First-principles data

* fcc iridium(111) surface, t_film = 4.5 Å: PET-MAD-S 1.6 (machine-learned potential) specific surface energy 2.48 J m⁻²